Simulation summary

Q: What does DD-PBE0 give for an O vacancy in amorphous In-Ga-Zn oxide (In:Ga:Zn = 1:1:2) (162-atom sample no. 6, Fermi level at the conduction band minimum, against ½O2) (remark: a learned potential made the glass; not checked against measurements)?
A: The E_form,min + E_mig (long-range), charge +2 is 4.66 eV.